DFT results

At the LAK on r2SCAN geometries level, a Zn atom (neighbours O at 1.96, 1.98, 2.02 and 2.02 Å; nearest metal Zn at 3.08 Å; 4.09 Å from the defect) at an O vacancy holding one H (charge 0; as H on metal; the missing O was bonded to 2 In and 1 Ga; nearest metals Ga at 1.8 Å, In at 2.0 Å, In at 3.0 Å, Zn at 3.1 Å and In at 3.8 Å) in amorphous InGaZnO4 of low density (4.75 g/cm³) (remark: not checked against measurements; a learned potential made the glass; the isotropic part lacks core polarization; this form is never the stable one in HSE06) shows a ⁶⁷Zn isotropic hyperfine parameter A_iso of 3.9 MHz, a ⁶⁷Zn hyperfine coupling A_xx (smallest-magnitude principal value) of 2.2 MHz, a ⁶⁷Zn hyperfine principal value (intermediate in magnitude) of 3.3 MHz and a ⁶⁷Zn HFC tensor principal value of greatest magnitude of 6.2 MHz.
At the LAK on r2SCAN geometries level, a Zn atom (neighbours O at 1.94, 1.94 and 1.96 Å; nearest metal Zn at 2.94 Å; 2.03 Å from the defect) at an O vacancy (charge +1; the missing O was bonded to 4 Zn; nearest metals Zn at 1.5 Å, Zn at 2.0 Å, Zn at 2.0 Å, Zn at 2.9 Å and Zn at 3.5 Å) in amorphous ternary oxide containing gallium and zinc in a mole ratio of 1 to 5 (remark: not checked against measurements; a learned potential made the glass; the isotropic part lacks core polarization; this form is never the stable one in HSE06) shows a ⁶⁷Zn isotropic hyperfine parameter A_iso of 81.0 MHz, a ⁶⁷Zn hyperfine coupling A_xx (smallest-magnitude principal value) of 74.0 MHz, a ⁶⁷Zn hyperfine principal value (intermediate in magnitude) of 75.0 MHz and a ⁶⁷Zn HFC tensor principal value of greatest magnitude of 94.0 MHz.